Calculated properties

* 5-atom Rh nucleus on a Ru(0001) substrate, lowest total energy among the structures sampled, no cluster-surface reaction: r2SCAN+rVV10 (remark: this method missed its lab check; a larger cell may hold a lower, longer shape; the program warned about an electronic state) energy to detach one atom as an isolated adatom 0.79 eV